gas-phase reaction GaH2(OMe) → GaH3 + HCHO / transition-state theory on ωB97M-V//PBE0-D3(BJ) (remark: not checked against measurements; the saddle lies below the separated products) / log10 of the first-order rate coefficient at the high-pressure limit, in s⁻¹, at 200 °C -2.9 / log10 of the first-order rate coefficient at the high-pressure limit, in s⁻¹, at 300 °C -0.1 / log10 of the first-order rate coefficient at the high-pressure limit, in s⁻¹, at 400 °C 1.9
the gas-phase reaction SeH(iPr) → SeH2 + propene / transition-state theory on r2SCAN-D4//PBE0-D3(BJ) (remark: not checked against measurements) / log10 of the first-order rate coefficient at the high-pressure limit, in s⁻¹, at 200 °C -9.7 / log10 of the first-order rate coefficient at the high-pressure limit, in s⁻¹, at 300 °C -5.6 / log10 of the first-order rate coefficient at the high-pressure limit, in s⁻¹, at 400 °C -2.7